Calculated properties

Calculations on the gas-phase reaction BCl2(NMe2) → BHCl2 + MeN=CH2 with transition-state theory on CCSD(T)//PBE0-D3(BJ) (remark: not checked against measurements) yield a log10 of the high-pressure-limit rate constant in s⁻¹ at 200 °C of -17.2, a log10 of the high-pressure-limit rate constant in s⁻¹ at 300 °C of -11.8 and a log10 of the high-pressure-limit rate constant in s⁻¹ at 400 °C of -8.1.
Calculations on the reaction SiHCl* → SiH* + Cl* on MnP-type RhSi(011) with non-spin-polarized r²SCAN+rVV10//rev-vdW-DF2 (remark: the same calculation in rev-vdW-DF2 missed its lab check; these minima needn't be the lowest) yield a forward activation energy from the local minimum immediately preceding the transition state of 0.343 eV and a reverse activation energy relative to the adjacent product-side local minimum of 0.475 eV.